Task: estimate the GGA-PBE result for a sheet of ZrTiP2Cl2 (+1% biaxial strain in its plane).
Answer: strain energy Es 2.136 meV per atom and mean in-plane stress (σxx + σyy)/2 (negative in compression) 1.118 N/m